crystal	system	functional	remark	log10(k_des/s⁻¹) at 200 °C	log10(k_des/s⁻¹) at 300 °C	log10(k_des/s⁻¹) at 400 °C
AlH2(MeCp) adsorbed on Al-terminated D023-ZrAl3(110)	-	detailed balance with unit sticking on rev-vdW-DF2	this method missed its lab check on binding energies	-8.3	-3.6	-0.3
Al(EtCp)(CH3)2 adsorbed on Al-terminated Ni2Al3(10-11)	-	detailed balance with unit sticking on rev-vdW-DF2	this method missed its lab check on binding energies; an adsorbate's ring lies on the surface, and has nearly left its metal	-2.3	1.4	4.0
adsorbed NiCl₂ on Al-terminated NiAl(100)	-	detailed balance with unit sticking on rev-vdW-DF2	this method missed its lab check on binding energies	-41.1	-30.9	-23.8
O2 adsorbed on Al/Cu-terminated θ-CuAl2(101)	-	detailed balance with unit sticking on RPBE//rev-vdW-DF2	the same calculation in rev-vdW-DF2 missed its lab check on binding energies; some starts fell apart, so it may be short-lived	-7.8	-3.6	-0.6
AlCl/RuAl(110) with mixed Al/Ru termination	-	detailed balance with unit sticking on rev-vdW-DF2	this method missed its lab check on binding energies	-15.5	-10.1	-6.3
Rh(MeCp)(chd) adsorbed on Rh(100)	chd: 1,3-cyclohexadiene	detailed balance with unit sticking on rev-vdW-DF2	this method missed its lab check on binding energies; an adsorbed state has a lower form, perhaps behind a barrier	-1.3	1.9	4.2
HfCpCl3 adsorbed on Hf/N-terminated HfN(100)	-	detailed balance with unit sticking on rev-vdW-DF2	this method missed its lab check on binding energies	-17.2	-10.9	-6.5
Al(dmap)I2 adsorbed on Al/Cu-terminated η2-CuAl(001) (axes b < c < a)	dmap: 1-dimethylamino-2-propoxide	detailed balance with unit sticking on rev-vdW-DF2	this method missed its lab check on binding energies; some starts fell apart, so it may be short-lived	-5.8	-1.5	1.5